With PBE+D3(BJ), we obtain for Hf2TaS5Se (Cm) (+3% biaxial strain in the (001) plane, other dimensions held) a calculated band gap Eg of 0.00 eV.